First-principles data

rev-vdW-DF2 gives the band of the rock of CH3 bonded to C (the 4th highest in wavenumber of 5 such; one mode per cell) at the reacting site after the step O-SiMe3* + [AlMe2(OiPr)]2 → O-Al2Me3(OiPr)2* + SiMe4 (earlier: SiMe3(NMe2) binds at O-H and loses NMe2 as HNMe2) on α-cristobalite SiO2(101) surface with 4.9 single silanol groups per nm² (1.6 nm² cell) (remark: not checked against measurements; the product may have lower forms) a surface-normal component of the infrared intensity per cell of 0.6 km/mol.
rev-vdW-DF2 gives the band of the antisymmetric C-H stretch of CH3 bonded to Al (2 modes per cell) at the reacting site before the step AlMe2* → AlMe* + Me* (earlier: AlMe3 monomer dissociates at its bond to Me) on clean Ru(0001) (1.0 nm² cell) (remark: not checked against measurements; one Me had left the Al atom beforehand, which the equation doesn't show; other bonds also changed, which the equation doesn't show) a surface-normal component of the infrared intensity per cell of 0.0 km/mol.
r²SCAN+rVV10 predicts that the band of the Ge-Si stretch of SiH2 bonded to C and Ge (one mode per cell) at the reacting site after the step SiH3CH3(g) → SiH2CH3* + H* (at two bonded surface atoms (bare Ge and bare Ge)) on otherwise H-covered Si(110) (1.3 nm² cell) (remark: not checked against measurements; the product may have lower forms; less sure, as it couples to atoms that were held) has a surface-normal component of the infrared intensity per cell of 0.0 km/mol.
rev-vdW-DF2 predicts that the band of the bend of OH bonded to Ga and In (mixed with the scissor of SiH2 bonded to two O; the 2nd highest in wavenumber of 5 such; one mode per cell) at the reacting site after the step O-SiH2(NEt2)* + H2O → O-SiH2(OH)* + HNEt2 (earlier: SiH2(NEt2)2 binds at O-H and loses NEt2 as HNEt2) on a-InGaZnO4 terminated by OH at an areal density of 6.9 nm⁻² (1.2 nm² cell) (remark: not checked against measurements; one small patch, and a learned potential made the glass; the product may have lower forms) has a surface-normal component of the infrared intensity per cell of 1.8 km/mol.
rev-vdW-DF2 predicts that the band of the symmetric C-H stretch of CH2 bonded to C and N (mixed with the C-H stretch of CH3 bonded to N; one mode per cell) at the reacting site after the step N-Hf(NH2)(NEtMe)2* + NH3 → N-Hf(NH2)2(NEtMe)* + HNEtMe (earlier: Hf(NEtMe)4 binds at N-H and loses NEtMe as HNEtMe, then NH3 replaces the grafted group's NEtMe with NH2, releasing HNEtMe) on β-Si3N4(0001) with 6.0 NH2 and 6.0 NH per nm² (1.5 nm² cell) (remark: not checked against measurements; the product may have lower forms) has a surface-normal component of the infrared intensity per cell of 12 km/mol.
DFT-PBEsol gives the band of the C-H stretch of CH bonded to two C and two Mo (mixed with the antisymmetric C-H stretch of CH3 bonded to C; one mode per cell) at the reacting site after the step Pt(MeCp)Me3 → Pt(MeCp)Me2* + Me* on clean Mo(110) (1.1 nm² cell) (remark: not checked against measurements; other bonds also changed, which the equation doesn't show; the product may have lower forms) a surface-normal component of the infrared intensity per cell of 0.1 km/mol.
r²SCAN+rVV10 predicts that the band of the bend of OH bonded to two Hf (the 2nd highest in wavenumber of 4 such; one mode per cell) at the reacting site after the step O-H* + MoO2Cl2 → O-MoO2Cl* + HCl on a-HfO2 terminated by OH at an areal density of 6.7 nm⁻² (1.2 nm² cell) (remark: not checked against measurements; one small patch, and a learned potential made the glass; the product may have lower forms) has a surface-normal component of the infrared intensity per cell of 7.1 km/mol.